{"compound": "B-gadolinium(III) oxide(010)", "system": "outermost layer Gd₂O₃, subsurface Gd₂O₃, from the bulk band edges", "method": "HSE", "EA [eV]": 0.17, "experiment": "Gd2O3 (Ia-3): electron affinity = 2.5 eV"}
{"compound": "rubidium tetrachloromanganate(II)", "space_group": "I4/mmm", "system": "(101) facet, outermost layer a half-occupied layer of Cl, subsurface Rb, from the bulk band edges", "method": "HSE", "EA [eV]": 1.06}
{"compound": "ScIn(BO₃)₂(011̄2)", "space_group": "R3̄", "system": "outermost layer a half-occupied layer of O, subsurface a half-occupied layer of B₂O₂, a half-occupied layer of O and ScIn, from the bulk band edges", "method": "r²SCAN", "EA [eV]": 3.36}
{"compound": "strontium zirconium oxide(010)", "space_group": "Cmcm", "system": "outermost layer O, subsurface Zr₂O₂, from the bulk band edges", "method": "r²SCAN", "EA [eV]": 1.80}
{"compound": "copper platinum sulfide CuPt₂S₄", "space_group": "P2/m", "system": "(001) facet, outermost layer a half-occupied layer of Pt, subsurface Cu, from the bulk band edges", "method": "HSE", "EA [eV]": 4.44}
{"compound": "yttrium cobalt oxide YCo₃O₆", "space_group": "C2/m", "system": "(101̄) facet, outermost layer 3 O, subsurface YCo₃, from the bulk band edges", "method": "HSE", "EA [eV]": 2.41}
{"compound": "calcium copper zinc phosphide Ca₂CuZn₂P₃", "space_group": "P6₃/mmc", "system": "(101̄2) facet, outermost layer a half-occupied layer of Ca, subsurface Cu (out of CuP₂), 2 P (out of CuP₂), Zn, a half-occupied layer of Ca and Zn, from the bulk band edges", "method": "r²SCAN", "EA [eV]": 2.28}
{"compound": "C₂₂H₂₄CuN₄O₄(010)", "space_group": "P1̄", "system": "outermost layer H (out of C₂H), subsurface CH₂, 2 C (out of C₂H) and H, from the bulk band edges", "method": "r2SCAN+rVV10", "EA [eV]": 3.29}